tetragonal As4Cu2LaY in #99
functional: r²SCAN
L*: 70
CIE a*: 3
CIELAB b* (+ yellow, − blue): -2
colour coordinate C* (CIELAB): 3

monoclinic AgAu7Ga3 in #12
functional: r²SCAN
L*: 89
CIE a*: 0.00
CIELAB b* (+ yellow, − blue): 5
colour coordinate C* (CIELAB): 5

Sr2PtCu3As4 in P-4m2
functional: r²SCAN
L*: 65
CIE a*: 9
CIELAB b* (+ yellow, − blue): 0.00
colour coordinate C* (CIELAB): 9

Y6P5Se in C2/m
functional: r²SCAN
L*: 65
CIE a*: -1
CIELAB b* (+ yellow, − blue): 0.00
colour coordinate C* (CIELAB): 1

orthorhombic Mg2Pt2Sn in #71
functional: r²SCAN
L*: 76
CIE a*: 3
CIELAB b* (+ yellow, − blue): 12
colour coordinate C* (CIELAB): 13

tetragonal CoPtRh4 in #123
functional: r²SCAN
L*: 91
CIE a*: -1
CIELAB b* (+ yellow, − blue): 4
colour coordinate C* (CIELAB): 4

tetragonal Ir2Ti3Zn in #123
functional: r²SCAN
L*: 75
CIE a*: 2
CIELAB b* (+ yellow, − blue): 7
colour coordinate C* (CIELAB): 7

hexagonal PtRh3Ru3 in #176
functional: r²SCAN
L*: 89
CIE a*: -1
CIELAB b* (+ yellow, − blue): 1
colour coordinate C* (CIELAB): 2

HfZrPd4In2 in P-6m2
functional: r²SCAN
L*: 73
CIE a*: -7
CIELAB b* (+ yellow, − blue): -4
colour coordinate C* (CIELAB): 8

trigonal CoCuNi in #156
functional: r²SCAN
L*: 86
CIE a*: 0.00
CIELAB b* (+ yellow, − blue): 5
colour coordinate C* (CIELAB): 5

hexagonal AsCHfNb in #187
functional: r²SCAN
L*: 75
CIE a*: 4
CIELAB b* (+ yellow, − blue): 7
colour coordinate C* (CIELAB): 8

orthorhombic Zn5Zr3 in #63
functional: r²SCAN
L*: 75
CIE a*: 4
CIELAB b* (+ yellow, − blue): 1
colour coordinate C* (CIELAB): 4